DFT results

Crystal; Symmetry; System; Method; Formation energy [eV]
CaCu5-type LaNi₅; P6/mmm, #191; neutral missing Ni atom (v(Ni)), Ni-rich conditions; DFT (r2SCAN); 0.83
Sr4CaO5; I4/m; neutral O vacancy, O-rich; DFT (r2SCAN); 6.90